First-principles data

crystal, symmetry, functional, remark, electron effective mass [electron masses]
Ag₅BiF₈, No. 12, DFT-LDA, -, 1.66
KAlGeO₄, No. 82, DFT (r2SCAN), -, 0.48
Cs₃OI, No. 221, N12, -, 0.32
CdAl₂O₄, No. 111, DFT (PBEsol), -, 0.33
NaLi₂Sb, No. 38, DFT (r2SCAN), -, 0.22
HfZr₂S₆, No. 12, mBEEF, doubtful, 0.71
ZrSn₂S₂Se₄, No. 156, rVV10, -, 0.47
Cu₂InAlTe₄, No. 121, DFT (PBEsol), doubtful, 0.05
KLiPdCl₆, No. 149, AM05, doubtful, 6.28
In₂Ga₃BN₆, No. 25, DFT (PBEsol), -, 0.13
Cd₃ZnSTe₃, No. 156, BEEF-vdW, doubtful: the gap is so narrow that the bands may be inverted, 0.06
Al3BN2P2, Cm, DFT (PBEsol), -, 0.48